When Cu4Pt3 (100) (C2/m, no. 12) (5.2 Å film) is calculated with MGGAC, the density of states within about 0.2 eV of the Fermi energy is 0.576 states/eV per atom.
We ran HSEsol on Cu2Ag (11-20) (P3_112, no. 151) (8.4 Å film) and found that its density of states within about 0.2 eV of the Fermi energy is 0.206 states/eV per atom.
We ran MS-PBEl on GaMoO4 (110) (I4_1md, no. 109) (9.2 Å film) and found that its density of states within about 0.2 eV of the Fermi energy is 0.090 states/eV per atom, its spin polarization P close to the Fermi level is 99.02 % and its largest atomic spin magnetic moment is 1.325 μB.
We ran PBEsol on a (100) surface slab of PdRhAs (about 8 Å thick (on the ordered crystal's own axes), with Cu for the outermost Rh) and found that its density of states within about 0.2 eV of the Fermi energy is 0.508 states/eV per atom.
We ran PBEsol on RuHfSi (010) (Pnma, no. 62) (6.1 Å film) and found that its density of states within about 0.2 eV of the Fermi energy is 0.647 states/eV per atom.
When Au8Cr (I4/mmm, no. 139) is calculated with HSE06, the density of states within about 0.2 eV of the Fermi energy is 0.238 states/eV per atom, the spin polarization P close to the Fermi level is -16.40 % and the largest atomic spin magnetic moment is 4.130 μB.
We ran HLE17 on BiTi2Zr2Sb (100) (I4mm, no. 107) (6.0 Å film) and found that its density of states within about 0.2 eV of the Fermi energy is 1.397 states/eV per atom.
When Ru5VTa2 (100) (Pbam, no. 55) (13.3 Å film) is calculated with r2SCAN, the density of states within about 0.2 eV of the Fermi energy is 0.610 states/eV per atom.
When the (110) surface of LaNb2O6 (C2/m) (11.0 Å film) is calculated with r2SCAN, the density of states within about 0.2 eV of the Fermi energy is 0.214 states/eV per atom.
We ran r2SCAN on In3Pd2Sc3 (10-10) (P-62m, no. 189) (19.2 Å film) and found that its density of states within about 0.2 eV of the Fermi energy is 0.656 states/eV per atom.
We ran PBEsol on UBiTe (P4/nmm) and found that its density of states within about 0.2 eV of the Fermi energy is 2.521 states/eV per atom, its spin polarization P close to the Fermi level is 89.48 % and its largest atomic spin magnetic moment is 2.430 μB.
We ran PBEsol on ordered SrNi2Ge0.5Si0.5 (10-10) (P-3m1, no. 164) (3.5 Å film) (remark: doubtful) and found that its density of states within about 0.2 eV of the Fermi energy is 1.033 states/eV per atom.